## (101) surface of α-cristobalite SiO2 with 4.9 Q³ silanols/nm², band of the bend of OH bonded to Si (mixed with the motion of the slab's own bonds; Si-O stretch of OH bonded to Si; the lower in wavenumber of 2 such; 2 modes per cell) at the reacting site after the step O-HfCl3* + HCOOH → O-HfCl2(O2CH)* + HCl (earlier: HfCl4 binds at O-H and loses Cl as HCl), slab model with a cell area of 1.6 nm²
DFT (PBEsol) results
remark: not checked against measurements; another conformer than in r2SCAN+rVV10; the product may have lower forms; less sure, as it couples to atoms that were held
infrared intensity I⊥ (per cell, field perpendicular to the surface plane): 120 km/mol